DFT results

With DFT-r2SCAN, we obtain for tetragonal Tl2CaGeSe4 (I-42m, no. 121) an enthalpy of formation of -0.87 eV/atom.

Calculations on trigonal Ga3Sr3Ge2SbO14 (P321, no. 150) with DFT-PBEsol yield an incompressibility of 102 GPa.